Calculated properties

HSE06, as a correction to r²SCAN+rVV10 predicts that the (001) face of KW2O4F5 (No. 121) has a HSE06 ionisation potential (IP) of 10.14 eV and an E_vac − E_CBM (HSE06, most stable face) of 4.97 eV.

r2SCAN meta-GGA predicts that HfCd (No. 129) has an elastic shear modulus of 36 GPa and a Young's modulus E of 95 GPa.

r2SCAN meta-GGA predicts that Ta8N13 (No. 12) has an average volume per atom of 12.6 Å³/atom.

r2SCAN meta-GGA predicts that Sc2HfGa (P-3m1) has a crystallographic density Dx of 6.74 g cm⁻³, a decomposition energy (negative if stable) of 58 meV per atom, a cohesive energy (E_coh) of 4.66 eV per atom and a DOS at EF of 0.86 per eV per atom.